{"compound": "Si substituting for W at the (114)[1-10] symmetric tilt grain boundary in C11b WSi2", "system": "substituting on the most open W site, one antisite atom per 0.82 nm²", "method": "r2SCAN", "remark": "not checked against measurements", "E_seg vs. substitutional solute in bulk WSi2 (E_seg < 0: segregation favored) [eV]": -1.95}